First-principles data

La2MnRh4B4 in C2/m
functional: r²SCAN
magnetization M: 0.18 μ_B/atom

ZrNbO4F in P222_1, Ta-for-Zr substitution, 1 in 4
functional: HSE
remark: doubtful: it includes the strain energy of another functional's geometry
substitution energy: 4.09 eV